pre-reactive complex for gas-phase ligand exchange between NbH3F2 and AlH3 to form NbH4F and AlH2F, singlet by r2SCAN-D4//ωB97X-D3(BJ) (remark: not checked against measurements) → H − H(separated reactants) at 298 K -122.0 kJ mol⁻¹
the reactant complex of the gas-phase ligand exchange InHF2 + BH3 → InH2F + BH2F, singlet by ωB97M-V//ωB97X-D3(BJ) (remark: not checked against measurements) → H − H(separated reactants) at 298 K -82.2 kJ mol⁻¹